First-principles data

At the B2GP-PLYP-D3(BJ)//ωB97X-D3(BJ) level, the loss of Cl⁻ from SiCl(NCO) on gas-phase electron attachment to leave neutral Si(NCO) (remark: not checked against measurements) shows a thermochemical threshold E_th(0 K) of 0.88 eV.

According to r2SCAN meta-GGA, an O atom (bonded to 4 In; 3.41 Å from the defect) at an O vacancy (charge 0; the missing O was bonded to 3 In; nearest metals In at 1.7 Å, In at 2.0 Å, In at 2.1 Å, In at 3.7 Å and In at 3.7 Å) in amorphous ternary oxide containing indium and gallium in a mole ratio of 3 to 1 (remark: not checked against measurements; a learned potential made the glass; the structure isn't a minimum in HSE06; it may ionize in a larger cell; with the core hole its sign may differ) has an O 1s XPS binding energy shift (initial-state approximation) referenced to the mean of all O sites in the defect-free film of 0.21 eV and a ΔE_B(O 1s, initial state) with respect to the same site in the defect-free cell of 0.06 eV.

At the ωB97X-D3(BJ) level, the gas-phase ligand exchange MoH2Cp2 + SiH2I2 → MoHCp2I + SiH3I shows a distance between the newly bonded Mo and I atoms in the first product of 2.78 angstrom, a Mo–I Mayer bond order in the first product (new bond) of 0.86, a partial atomic charge (Hirshfeld) on Mo in product 1 of 0.39 e, a length of the newly formed Si–H bond in the second product of 1.48 angstrom, a Mayer's bond order for the new silicon-hydrogen bond in the second-listed product of 0.95 and a partial atomic charge of silicon in the second product (Hirshfeld method) of 0.28 e.

At the PBEsol on r2SCAN geometries level, the (111) coherent twin boundary in BN in F-43m (rotational twin, under 2% in-plane biaxial compression) (remark: not checked against measurements) shows a planar fault energy of 47.8 mJ/m².

According to transition-state theory on rev-vdW-DF2//r2SCAN+rVV10, the reaction [C5H7O2]* + Ru(tmm)(CO)3 → [C5H7O2]Ru(tmm)(CO)2* + CO (Ru(tmm)(CO)3 = tricarbonyl(trimethylenemethane)ruthenium) at a full inhibitor layer of acetylacetone (enol) (bound by Hacac + NH2* → C5H7O2* + NH3; 3.4 per nm²), less one molecule per cell, on amorphous Si3N4 with 4.3 NH2 and 4.3 NH per nm² (1.16 nm² cell, gas at 10 Pa) (remark: not checked against measurements; an unconfirmed saddle; its edge-sharing tetrahedra may be unusually reactive; one patch of a glass that a learned potential made; the slab has a lower form; with estimated vibrations) has a log10(r_net / s⁻¹) per site at 150 °C, competing reactions neglected of -15.9, a log10(r_net / s⁻¹) per site at 250 °C, competing reactions neglected of -12.9 and a log10(r_net / s⁻¹) per site at 350 °C, competing reactions neglected of -10.8.

At the r2SCAN with HSE06 band edges level, the Mo interstitial in rhombohedral YOF (best-case growth conditions for incorporation, μ_Mo = 0 eV with the elemental standard state as zero) (remark: a lower state may be missing; an unsure finite-size correction; not checked against measurements) shows a formation energy at the VBM for charge state +5 of -7.34 eV, a formation energy at the VBM for charge state +4 of -6.45 eV and a formation energy at the VBM for charge state +3 of -4.57 eV.

According to HSE06 on r2SCAN+rVV10 geometries, a freestanding Al2O3 thin film with (010) surfaces and 3 cation layers derived from the bulk θ structure (C2/m) (orientation given in the axes of a 11.8 × 2.9 × 5.6 Å cell, both faces clean) (remark: not checked against measurements; the film left that phase as it relaxed, and what it became depends on the search) has a surface excess energy per unit area relative to the parent crystal, averaged over both sides of 1.176 J/m2, an energy relative to the bulk α (corundum, R-3c) phase of 828.4 meV per cation and an absolute vacuum-level difference between the two surfaces of 0.00 eV.

At the r2SCAN+rVV10 with PBEsol's Born charges and ε∞ level, the 8-formula-unit anatase TiO2 supercell with 4 Ge substituted for Ti (single stress-free SQS cell, P2221, axes as in undistorted anatase, a ≤ b, mechanically clamped monodomain at 0 K) (remark: this method missed its lab check) shows a minimum principal static relative permittivity of 14.3, an intermediate principal component of the diagonalized static dielectric tensor of 21.5 and a maximum principal static relative permittivity of 23.6.

At the PW6B95-D3(BJ)//ωB97X-D3(BJ) level, the prereaction complex for gas-phase formation of Nb(CH3O)Cl4 and HCl from NbCl5 and CH3OH by protonolysis (spin-zero state) (remark: not checked against measurements) shows an enthalpy minus the summed enthalpies of the isolated reactants, all at 298 K of -75.3 kJ mol⁻¹.

According to r2SCAN meta-GGA, polar orthorhombic (Pca21) HfO2 with Sc on 6.25% of the cation sites and compensating vacancies on 1.56% of the O sites ((001) film at -3% biaxial strain, one quasi-random Hf30Sc2O63 cell, lowest unconstrained path found for polarization reversal in 32 formula units) (remark: not checked against measurements; the path passes a structure below both polar states) has a ferroelectric switching barrier of 25.4 meV per formula unit.

At the r2SCAN meta-GGA level, Mn replacing Si in zinc blende GeSi (ordered structure, neutral charge state, 3 unpaired electrons) (remark: rough, as its electronic state depends on the k-points; sensitive to a small gap between the defect's levels) shows a minimum principal value of the onsite force-constant tensor Φ_ii of the manganese atom of 8.1 eV/Å², an on-site force constant of Mn along the intermediate principal axis of 8.1 eV/Å² and a Mn self-force constant along the stiffest principal axis of 10.7 eV/Å².

According to HSE06 on r2SCAN geometries, an In atom (bonded to 5 O; 3.69 Å from the defect) at interstitial H (charge -1; as H on metal; nearest metals Ga at 1.6 Å, In at 2.5 Å, In at 2.7 Å, Ga at 3.2 Å and Ga at 3.3 Å) in amorphous mixed oxide of indium, gallium and zinc in the atomic proportions 3:2:1 (remark: such values missed their lab check, which had only other elements; a learned potential made the glass; usually not the lowest form at this charge; includes a lasting rearrangement of the glass) has a ¹¹⁵In nuclear quadrupole coupling constant (C_Q) of 82 MHz.

At the r2SCAN with semicore states level, an O atom (bonded to 4 In at 2.10 to 2.26 Å) (the higher in coupling of 2 such) in amorphous mixed oxide of indium, gallium and zinc in the atomic proportions 10:1:1 (pristine structure from quench run 3) (remark: such values missed their lab check; a learned potential made the glass) shows a ¹⁷O quadrupolar coupling constant C_Q of 2.11 MHz.

According to r2SCAN ΔSCF on r2SCAN+rVV10 geometries, a surface Si atom (bonded to 3 O, and to C of the adsorbate; 0.9 Å below the adsorbate-free surface's top heavy atom) beside reacted AlMe3 (split into C2H6Al (on O) and CH3 (on Si)) on a-SiO2 with OH coverage of 4.1 nm⁻² (adsorbate coverage of 0.69 per nm²) (remark: its lab check passed, but had no case like this; one small patch, and a learned potential made the glass; the surface is metastable, as it has a lower form; other products may be lower) has an E_B(Si 2p3/2) (adsorbate-free surface E_vac = 0, calibrated to one experimental line) of 108.87 eV, a Si 2p3/2 relative binding energy (substrate line set to zero) of 0.01 eV, an initial-state contribution to the Si 2p3/2 core-level shift relative to the substrate peak of 0.00 eV and a final-state component of the Si 2p3/2 CLS (referenced to the substrate line) of 0.01 eV.

At the HISS + one-dimensional multiphonon theory with HSE06 coupling level, Se replacing O in monoclinic HfO2 in P2_1/c (3-fold Hf-coordinated O site, mean distance 2.08 Å, total magnetic moment 1 μB for q = +1 and 0 μB for q = 0) (remark: it has rearranged away from the named sites; one charge is never the lowest (negative U); the host also self-traps holes; from an extrapolated curve; such values missed their lab check badly, and real capture can be far faster) shows a direct multiphonon-emission cross section for valence-band hole capture at 300 K, q = 0 of 6.4e-22 cm².

At the RPBE//r2SCAN+rVV10 level, the reaction PhCOOH → C7H5O2* + H* (by O-H scission; PhCOOH = benzoic acid) on bare Ru(0001) (1.01 nm² cell) (remark: r2SCAN+rVV10 missed its lab check on barriers) shows an activation barrier relative to the adsorbed state of 0.52 eV and an E_TS − E(separated reactants) of 0.14 eV.

At the B2GP-PLYP-D3(BJ)//ωB97X-D3(BJ) level, gaseous CuI (name: copper monoiodide) (remark: not checked against measurements) shows an AEA of 1.36 eV.

According to r2SCAN meta-GGA, Rh6CaAs4 in P-6m2 (structure optimized with r2SCAN) has a mean Fermi velocity v_F of 3.52 ×10⁵ m/s.

At the CCSD(T)//ωB97X-D3(BJ) level, the bimolecular oxidative-addition reaction between NiCl2(g) and H2(g) producing NiH2Cl2(g) (remark: the same calculation in ωB97M-V missed its lab check on transition metals' reaction enthalpies; a large T1 diagnostic; a species has a lower, rearranged form; a species is a high-lying quintet, not what would really form) shows an enthalpy of reaction at 298 K of 398.9 kJ mol⁻¹.

At the r2SCAN meta-GGA level, an O atom (bonded to 1 Ga and 3 Zn; 3.39 Å from the defect) at an O vacancy holding one H (charge +1; as H on metal; the missing O was bonded to 2 In and 2 Zn; nearest metals In at 2.2 Å, Zn at 2.3 Å, Zn at 3.2 Å, In at 3.3 Å and Ga at 3.5 Å) in a-InGaZnO4 at a low density of 5.24 g/cm³ (remark: not checked against measurements; a learned potential made the glass; includes a lasting rearrangement of the glass; without the cell's charged background, about 0.2 eV higher per unit of positive charge; with the core hole its sign may differ) shows an O 1s XPS binding energy shift (initial-state approximation) referenced to the mean of all O sites in the defect-free film of 0.04 eV and a ΔE_B(O 1s, initial state) with respect to the same site in the defect-free cell of 0.03 eV.

According to a collision-limit estimate on PBE0-D3(BJ), the gas-phase reaction SiHEt3 → SiEt3 + H (remark: not checked against measurements) has a log10 k_∞ (s⁻¹), upper bound, 200 °C of -24.3, a log10 k_∞ (s⁻¹), upper bound, 300 °C of -17.1 and a log10 k_∞ (s⁻¹), upper bound, 400 °C of -12.1.

At the ωB97M-V//ωB97X-D3(BJ) level, the electron-impact fragmentation of V(OH)4 gas into the positive ion V(OH)3⁺ and the negative ion OH⁻ (remark: not checked against measurements) shows a thermochemical threshold E_th(0 K) of 9.78 eV.

According to LC-ωPBE-D3(BJ)/SMD//B3LYP-D4, the aqueous cleavage of the Sb-O bond of Sb(OH)2-OSb(OH)2 (a cluster model of the native oxide of a III-V compound of Sb) by acid hydrolysis with H3O⁺ (1 M etchant, 3 more waters treated explicitly, associative channel) (remark: this method missed its lab check; the change with temperature is unreliable; probably too high, as the hydronium must stay beside the bond) has a log10 of the pseudo-first-order Eyring rate constant per bond in s⁻¹ at 80 °C and 1 mol/L etchant of 7.5 and a log10 of the pseudo-first-order Eyring rate constant per bond in s⁻¹ at 160 °C and 1 mol/L etchant of 6.5.

At the PBE0-D3(BJ)/SMD//B3LYP-D4 with 12 explicit outer waters level, the aqueous equilibrium [TeO(OH)5]⁻ + H2O2 ⇌ [TeO(HO2)(OH)4]⁻ + H2O (ligand, in any protonation state: peroxide) (remark: not checked against measurements, and ωB97M-V/SMD's mean absolute error on binding constants is 1.8 log units) shows a log10(K_eq) at T = 25 °C of -0.1.

According to ωB97M-V/SMD//B3LYP-D4 with no outer waters, the aqueous conversion of [Co(C4H13N3)(H2O)3]²⁺ (octahedral, quartet, ligand bound by 3 amine N) to [Co(C4H13N3)(H2O)2]²⁺ (trigonal bipyramidal, quartet, ligand bound by 3 amine N) (balanced by liquid water; ligand, in any protonation state: diethylenetriamine) (remark: not checked against measurements) has a ΔG°(25 °C) of 5.4 kJ mol⁻¹.

At the one-shot HSE06 on r2SCAN+rVV10 orbitals and geometries level, a T-phase (P42/nmc) ZrO2 (101) film with 5 layers of metal ions and vacuum on both sides (top and bottom surfaces each with 4 HF added per 45 Å², Miller indices of the 3.6 × 3.6 × 5.2 Å cell) (remark: not checked against measurements; sensitive to the arrangement of H; the k-mesh can miss a band edge) shows an ionisation energy I (mean of top and bottom faces) of 8.21 eV, an E_vac − E_CBM averaged over both faces of 2.20 eV and a theoretical band-gap energy (counting any surface states) of 6.01 eV.

At the DFT (PBEsol) level, O at the Σ7 (321)[-111] symmetric tilt grain boundary in bcc W (solute concentration at the boundary of 1 atom/0.94 nm²) (remark: the same calculation in r2SCAN missed its lab check) shows a solute binding energy at the most stable site relative to an interstitial site in bulk W, negative if bound of -2.93 eV.

According to DD-r2SCAN, Os on a lattice site in Si-I (most stable configuration of each charge state) has an elastic dipole P at charge 0, with P_ij = P δ_ij (positive for expansion of the host) of -1.1 eV.

According to r2SCAN meta-GGA, B at the Rh(111)/N-terminated wurtzite AlN(000-1) coincidence interface (Γ = 1/0.75 atoms/nm², 4:3 interface supercell, twisted by 30°, AlN lattice strained -0.1% and -0.1%) (remark: not checked against measurements; an idealized interface, with no sites tried inside the AlN) has a solute binding energy at the most stable site relative to an interstitial site in bulk Rh, negative if bound of -0.40 eV.

According to r2SCAN+rVV10//rev-vdW-DF2, RuBr3 in P6_3/mcm (remark: not checked against measurements; has imaginary modes; open d shells are described poorly without a U) has a ΔG_f(200 °C) from Ru(s) and Br2(g, 1 bar), harmonic approximation of -0.329 eV atom⁻¹, a ΔG_f(300 °C) from Ru(s) and Br2(g, 1 bar), harmonic approximation of -0.269 eV atom⁻¹ and a ΔG_f(400 °C) from Ru(s) and Br2(g, 1 bar), harmonic approximation of -0.210 eV atom⁻¹.

At the transition-state theory on r2SCAN+rVV10 level, the reaction O-H* + Ru(EtCp)2 → O-Ru(EtCp)* + EtCpH (Ru(EtCp)2 = bis(ethylcyclopentadienyl)ruthenium) at a full inhibitor layer of acetic acid (bound by AcOH + OH* → C2H3O2* + H2O; 5.7 per nm²), less one molecule per cell, on native cobalt oxide, modelled as wurtzite CoO(0001) with 5.7 bridging OH/nm² (10 Pa gas pressure, 1.40 nm² cell) (remark: not checked against measurements; from a constrained structure, not a true saddle; with estimated vibrations) shows a log10 of the prefactor of the reaction from the adsorbed state in s⁻¹ at 250 °C of 13.3 and a log10 of the rate constant from the adsorbed state in s⁻¹ at 250 °C of -19.6.

According to r2SCAN meta-GGA, a Ga atom (bonded to 4 O; 3.85 Å from the defect) at an O vacancy (charge 0; the missing O was bonded to 3 Ga; nearest metals Ga at 1.5 Å, Ga at 1.7 Å, Ga at 2.7 Å, Zn at 3.1 Å and Zn at 3.2 Å) in amorphous ternary oxide containing gallium and zinc in a mole ratio of 1 to 1 (remark: not checked against measurements; a learned potential made the glass; with the core hole its sign may differ) has a Ga 1s XPS binding energy shift (initial-state approximation) referenced to the mean of all Ga sites in the defect-free film of -0.57 eV and a ΔE_B(Ga 1s, initial state) with respect to the same site in the defect-free cell of -0.26 eV.